Calculated properties

MeSO3H adsorbed on amorphous Si2N2O with 1.7 NH2, 3.4 OH and 3.4 NH per nm², coverage 0.85 per nm², reacted: split into CH3SO3 (unbound) and H (on N), 1 O-H bond opened | RPBE-D3//r2SCAN+rVV10 (remark: not checked against measurements; one small patch, and a learned potential made the glass; the surface is metastable, as it has a lower form; other products may be lower) | reactive adsorption energy from the gas (negative if exothermic) -1.39 eV
amorphous HfO2 film with Ti3AlC(001) top and bottom electrodes, Al atom (bonded to 1 O at 2.01 Å and 8 Ti at 2.74 to 3.12 Å; in the electrode's outer plane) in a stack | PBEsol ΔSCF on r2SCAN geometries (remark: atoms' shifts narrowly missed their lab check; one small model of the interface; the stack's own moments are left out) | core-level Al 2p binding energy (from the Fermi level, calibrated to one measured line) 72.82 eV
a Si dangling bond (backed by three C) with added F near the interface of nitrided SiO2 on the polar faces of 4H-SiC, 0.7 Å into the 4H-SiC from interface 1, the Si face, (0001), of 4H-SiC against nitrided SiO2 | HISS (remark: one site in one model; the site was built around H, so may be tight; a lower structure may be missing; not checked against measurements) | binding energy (positive if bound) relative to a free F atom (charge 0 before and after) 6.54 eV | binding energy (positive if bound) relative to a free F atom (Fermi level at the VBM of 4H-SiC) 4.72 eV | binding energy (positive if bound) relative to a free F atom (Fermi level at mid-gap of 4H-SiC) 6.54 eV | binding energy (positive if bound) relative to a free F atom (Fermi level at the CBM of 4H-SiC) 6.17 eV
amorphous SiCN:H with a hydrogen content of 39 at.% (simulation cell Si36N22C28H54), reaction Si-CH3 + HCl → Si-Cl + CH4 of one molecule with one Si-CH3 bond, single typical site, bond length 1.87 Å, first shell of target Si: 4 C, of leaving C: 3 H and 1 Si, angles to the bond at C: 111°, 111°, 112° | rev-vdW-DF2 on r2SCAN+rVV10 geometries (remark: the same calculation in r2SCAN+rVV10 missed its lab check on reaction energies; the glass is a bond-switching model) | reaction energy (from the free gas and the empty glass, with the by-product removed to the gas, negative if favourable) -1.27 eV